Simulation summary

Formula & Symmetry & Method & γ$_{surf}$ [J/m2] \\
\hline
ordered FeGa$_{0.25}$Al$_{0.75}$(110) surface & I4/mmm & DFT-r2SCAN & 1.6 \\